unimolecular decomposition of the free MnI cation to I + Mn⁺ | ωB97M-V//ωB97X-D3(BJ) (remark: not checked against measurements; includes a large, rough spin-orbit shift) | dissociation energy at 0 K 2.03 eV
gas-phase unimolecular decomposition of the MoO2Cl cation to MoOCl + O⁺ | ωB97M-V//ωB97X-D3(BJ) (remark: not checked against measurements) | dissociation energy at 0 K 10.40 eV
the gas-phase dissociation ZrHF⁺ → ZrH + F⁺ | ωB97M-V//ωB97X-D3(BJ) (remark: not checked against measurements; a ground state's spin is unsure) | dissociation energy at 0 K 17.29 eV
gas-phase fragmentation reaction [SiO(OH)]⁺ → [OH]⁺ + SiO | ωB97M-V//ωB97X-D3(BJ) (remark: not checked against measurements) | dissociation energy at 0 K 6.36 eV